First-principles data

Task: estimate the r2SCAN result for Pt2MgSc (I4/mmm).
Answer: volume per atom 17 Å³/atom